hydrogen-terminated silicon (110) surface with one H atom on each topmost Si, reaction Si-H* + Ge2H6 → Si-GeH3* + GeH4, slab cell with a surface area of 1.25 nm² / r2SCAN+rVV10 / d_TS(H–Ge) of the bond formed in the reaction: 1.68 Å / d_TS(Ge–Si) of the bond formed in the reaction: 3.23 Å / d_TS(Si–H) of the bond cleaved in the reaction: 1.97 Å / Ge-Ge separation in the transition state, bond broken in the reaction: 2.79 Å / lower bound on ν_imag of the transition state: 479 cm⁻¹